Calculated properties

[rMS-RPBEl] TaRu₆Ga₅ (Cmmm), (010) facet, 6.4 Å slab: D(E) averaged from about 0.2 eV below to about 0.2 eV above E_F = 0.837 states/eV per atom
[DFT (r2SCAN)] PtNi₄CuAl₄ (Amm2), (010) facet, 3.8 Å slab: D(E) averaged from about 0.2 eV below to about 0.2 eV above E_F = 0.623 states/eV per atom
[HISS] V₂Pd₅ (C2/c), (100) facet, 12.1 Å slab: D(E) averaged from about 0.2 eV below to about 0.2 eV above E_F = 0.218 states/eV per atom, spin polarization near the Fermi level = 12.58 %, maximum local spin moment = 2.464 Bohr magnetons
[DFT (r2SCAN)] Mg2YNi, (001) film, about 12 Å thick (on the ordered crystal's own axes), with Zn for the outermost Mg: D(E) averaged from about 0.2 eV below to about 0.2 eV above E_F = 0.546 states/eV per atom
[DFT-PBEsol] BaY₂S₃ (P3̄m1), (101̄0) facet, 10.3 Å slab: D(E) averaged from about 0.2 eV below to about 0.2 eV above E_F = 0.464 states/eV per atom
[DFT (r2SCAN)] Ti₂Pd₂In (P4/mbm), (100) facet, 7.4 Å slab: D(E) averaged from about 0.2 eV below to about 0.2 eV above E_F = 1.033 states/eV per atom
[DFT (r2SCAN)] Sc₃ZnAl₃Si₂ (P6̄2m), (101̄0) facet, 11.6 Å slab: D(E) averaged from about 0.2 eV below to about 0.2 eV above E_F = 0.337 states/eV per atom
[DFT (r2SCAN)] ScNi2Al2 (P4/nmm), (100) surface, 7.6 Å film: D(E) averaged from about 0.2 eV below to about 0.2 eV above E_F = 0.509 states/eV per atom
[DFT (LDA)] ScPt2Si (Cmcm), (110) surface, 6.9 Å film: D(E) averaged from about 0.2 eV below to about 0.2 eV above E_F = 0.602 states/eV per atom
[HISS] V4InC2As (P-6m2): D(E) averaged from about 0.2 eV below to about 0.2 eV above E_F = 0.409 states/eV per atom
[r²SCAN+SOC] LaPtGa₃ (I4mm): D(E) averaged from about 0.2 eV below to about 0.2 eV above E_F = 0.426 states/eV per atom
[hybrid DFT (HSE06)] Au₂InSn (R3m), (112̄0) facet, 4.0 Å slab (remark: doubtful): D(E) averaged from about 0.2 eV below to about 0.2 eV above E_F = 0.381 states/eV per atom